- α-cristobalite SiO<sub>2</sub>(101) surface with 4.9 single silanol groups/nm², reaction O-SiH3* + H2Se → O-SiH2(SeH)* + H2 (co-reactant's ligand exchange; following O-H* + SiH3(NiPr2) → O-SiH3* + HNiPr2; the grafted Si is bonded to one O of the surface), slab area 1.63 nm² per cell: rev-vdW-DF2//r2SCAN+rVV10 (remark: r2SCAN+rVV10 missed its lab check on barriers) forward barrier from the adsorbed state 1.58 eV, relative energy of the TS (separated reactants = 0) 1.20 eV, activation barrier for the reverse reaction, starting from the adsorbed products 2.01 eV